DFT results

[PBE] Li₂PbF₆ in P3̄1m: magnetic moment = 0.00 μB per atom
[r²SCAN] KCaCuF₆ in R3̄m: magnetic moment = 0.00 μB per atom
[r²SCAN] Li₂MnSnSe₄ in Pmn2₁: magnetic moment = 0.00 μB per atom
[r2SCAN+D4] SbOCl₉ in R3: magnetic moment = 0.00 μB per atom
[r²SCAN] Ca2Mg2Cu15 in R-3m: magnetic moment = 0.00 μB per atom
[r²SCAN] MnCoZnAs in I4₁/amd: magnetic moment = 0.00 μB per atom
[r2SCAN+rVV10] Ge₂Si₂BiAs₅ in P3̄m1: magnetic moment = 0.00 μB per atom
[r2SCAN+U] NaNiF₅ in C2/c: magnetic moment = 0.00 μB per atom